Compound	Space group	Functional	Vibrational Helmholtz free energy at 50 K [meV per atom]	Vibrational Helmholtz free energy at 100 K [meV per atom]	Vibrational Helmholtz free energy at 200 K [meV per atom]	Vibrational Helmholtz free energy at 298 K [meV per atom]	Vibrational Helmholtz free energy at 600 K [meV per atom]	Vibrational Helmholtz free energy at 1000 K [meV per atom]
CaMg2MnS4	I4/mmm	r²SCAN	37	35	20	-5	-124	-341
CaCrF5	C2/c	r²SCAN+U	54	52	40	20	-80	-270